DFT results

Within DFT-PBE, ordered Al₀.₂₅In₀.₇₅N (P4̄3m) is found to have an aggregate compressional wave velocity VP of 6.056 km s⁻¹, a transverse elastic wave velocity in the polycrystal of 3.252 km s⁻¹ and an elastic-constant Debye temperature TD of 443.0 K.